When dimagnesium silicate (No. 55) is calculated with HSE, the theoretical bandgap energy is 6.58 eV. In experiments on Mg2SiO4 (forsterite, Pnma), the band gap is 8.7 eV (300 K, normal-incidence specular reflectance).

When Ca₈Mn₁₅CoSb₁₆ (No. 8) is calculated with r2SCAN+rVV10, the net magnetic moment μ is 0.19 μB/atom.